{"formula": "GaN: GaN with 1 Mg and 1 Zn added, and 2 Ga and 1 N removed, structure 826910", "xc": "r²SCAN", "energy difference ΔE with respect to the starting configuration [eV]": -1.07}
{"formula": "Si: silicon with 2 Pd and 1 H added, in charge state −1, structure b64bd4", "xc": "PBEsol", "energy difference ΔE with respect to the starting configuration [eV]": 0.68}
{"formula": "SiO2: α-quartz with 2 O and 2 H added, structure f2a9c1", "xc": "PBEsol", "energy difference ΔE with respect to the starting configuration [eV]": 0.26}
{"formula": "HfO2: monoclinic HfO2 with 1 F and 2 H added, and 1 O removed, in charge state +1, structure f4418a", "xc": "PBEsol", "energy difference ΔE with respect to the starting configuration [eV]": -0.22}
{"formula": "GaAs: the GaAs(110) surface with 1 O, 1 S and 2 H added, structure 5e930b", "xc": "PBEsol", "energy difference ΔE with respect to the starting configuration [eV]": -0.08}
{"formula": "Al2O3: α-Al2O3 with 1 O and 1 H added, in charge state −1, structure 1bdeb9", "xc": "PBEsol", "energy difference ΔE with respect to the starting configuration [eV]": -0.08}